Computed values

Compound  Space group  System  Theory  Remark  Mean electron effective mass [m_e]
Bi2InGaO6  P-6m2  -  DFT-PBEsol  -  0.38
KO3Br  R3m  -  DFT-PBE  -  0.86
K2MgMnF6  C2/m  -  DFT-PBE  doubtful  4.00
LiCuCl2  P4/mmm  -  r²SCAN+rVV10  -  0.31
Sn2Si3C5  R3m  +3% biaxial strain in the (10-10) plane, other dimensions held  DFT-PBEsol  -  0.32
Sc2GeSiO7  Cm  on the lattice of In2GeSiO7  DFT (LDA)  -  2.16
ordered Sn0.125Si0.875C  Pm  +6.75% shear strain between [010] and [001]  DFT-PBEsol  -  0.35
ordered Na0.25Li1.75O  Cm  +1% biaxial strain in the (010) plane, other dimensions held  DFT-PBEsol  -  0.64
LaHfNO2  Pmma  at 3 GPa  DFT-PBEsol  -  0.50
Al4P2AsSb  Pmm2  -  DFT-PBEsol  -  0.27
ScNbO4  P-4m2  -  DFT-r2SCAN  doubtful  0.68
Sc2TaNbO8  C2  on the lattice of Y2TaNbO8  DFT-PBE  -  1.77
Ta2O5  Pmm2  +1.2% biaxial strain in the (001) plane  DFT-PBEsol  -  0.55
Sc2AlN3  Immm  -0.5% biaxial strain in the (001) plane  DFT-r2SCAN  -  0.34
LaBiLu2O6  P-3m1  -  vdW-DF2  -  0.53
Pb2HfTiO6  P4/mmm  -  revPBE  doubtful  0.80